First-principles data

SnIn8 (I4/mmm) by r2SCAN → D(E_F) with spin-orbit interaction 0.37 per eV per atom
PuSr2KO5 (Immm) by r2SCAN shifted to the HSE06 gap → zero-frequency electronic refractive index 1.86, ε_inf 3.47, refractive index at 589 nm 1.90, static electronic birefringence 0.090, optical birefringence at 589 nm 0.100, Abbe number (ν_d) 29
Cu3Pd6Ni2 (P-1) by r2SCAN → magnetization 0.24 T, degree of spin polarisation at the Fermi energy -55 %
YMgNi2 (Amm2) by r2SCAN → Re(ε) at 633 nm -4.6, imaginary part of the dielectric function at 633 nm 19
La4Cu2Sn5 (C2/m) by r2SCAN → zz component of the Cu electric-field-gradient tensor in its principal axis system 1.53 ×10²¹ V/m², asymmetry parameter of the electric field gradient at Cu 0.22, Cu NQCC (absolute value) 8.16 MHz, highest NQR transition frequency for Cu 4.11 MHz
Cr2ThGe2 (I4/mmm) by r2SCAN → imaginary part of the interband dielectric function at 3 eV 14, imaginary part of the interband dielectric function at 5 eV 11
Rb2CaCuCl5 (Cmc21) by r2SCAN+rVV10 → hull distance 24 meV atom⁻¹, crystal binding energy relative to isolated atoms 3.72 eV per atom, calculated density 3.05 g cm⁻³
Sn2RuY2 (C2/m) by r2SCAN → volume per atom 24.2 Å^3/atom
PdZrHf4 (P4/mmm) by r2SCAN → absorption cross section per particle volume (C_abs/V) for a small sphere immersed in water, 400 to 700 nm 17 μm²/μm³, absorption cross section per particle volume (C_abs/V) for a small sphere immersed in water, 700 to 1350 nm 4.6 μm²/μm³
Cs3As5O9 (P31m) by r2SCAN → hole effective mass m_h* in the (001) plane 3.0 m₀, hole effective mass along [001] 11 m₀
CaAcPuO6 (P-31c) by r2SCAN+U → volume per atom 16.4 Å^3/atom
Ca4Sb6O19 (I23) by r2SCAN → Sb NQCC (absolute value) 33.6 MHz, highest NQR transition frequency for Sb 9.97 MHz
CrNi9Sb2 (P4/mmm) by r2SCAN → bare plasma frequency ω_pl 2.42 eV, rms electron group velocity at E_F 2.03 ×10⁵ m/s, bulk resistivity × electron mean free path 19.3 ×10⁻¹⁶ Ω m², minimum unscreened plasma frequency 2.29 eV, plasma frequency along the direction where it is highest 2.48 eV, product of resistivity and electron mean free path along the most favourable axis 17.6 ×10⁻¹⁶ Ω m²
ScPrS3 (Pnma) by r2SCAN → first-neighbor distance r(Sc–S) 2.55 angstrom, first-neighbor distance r(Pr–S) 2.85 angstrom
ZrY2 (C2/m) by r2SCAN → electronic DOS at the Fermi energy 0.85 per eV per atom
AlSc3N2 (P63/mmc) by r2SCAN → incompressibility 134 GPa
ZnRh3Cr2 (Pmmm) by r2SCAN → incompressibility 191 GPa
SrMo3B4O12 (P1) by r2SCAN+U → VB1–VB2 splitting in the spin channel of the VBM 0.04 eV
RhBaCsF6 (F-43m) by r2SCAN → first-neighbor distance r(Rh–F) 1.98 angstrom, first-neighbor distance r(Ba–F) 2.99 angstrom, first-neighbor distance r(Cs–F) 2.99 angstrom
FeCePb2O6 (R3) by r2SCAN+U → average electron effective mass 4.30 m₀
AgAuZn2 (Fm-3m) by r2SCAN (remark: metallic, and in good metals electrons carry most of the heat) → electronic heat conductivity λ_e at 300 K by the Wiedemann–Franz–Lorenz law 110 W/mK, B/G 4.60, longitudinal acoustic velocity 3.70 km s⁻¹, shear wave velocity 1.52 km s⁻¹, mean sound velocity v_m 1.72 km s⁻¹, θ_D 205 K, glass limit of κ_lat 0.60 W/mK
NaWBr6 (C2/c) by r2SCAN+U+rVV10 shifted to the HSE06 gap → zero-frequency electronic refractive index 2.41, ε_inf 5.83, refractive index at 589 nm 2.07, static electronic birefringence 0.262, optical birefringence at 589 nm 0.386, direct absorption edge (α = 1 μm⁻¹) 1.44 eV
GaRu4Mn3 (Pmmm) by r2SCAN → free-carrier plasma energy without interband screening 3.96 eV, lowest bare plasma energy over all polarisations 3.23 eV, ħω of the lowest plasmon 18.91 eV, solar absorptance α_s (opaque) 38 %, T_lum (film thickness 10 nm) 16 %, hyperbolic bandwidth 0.00 eV
Zn3K2SiAs4 (C222) by r2SCAN → zz component of the K electric-field-gradient tensor in its principal axis system -0.84 ×10²¹ V/m², asymmetry parameter of the electric field gradient at K 0.55, K NQCC (absolute value) 1.22 MHz, highest NQR transition frequency for K 0.642 MHz, zz component of the Si electric-field-gradient tensor in its principal axis system -1.12 ×10²¹ V/m², asymmetry parameter of the electric field gradient at Si 0.01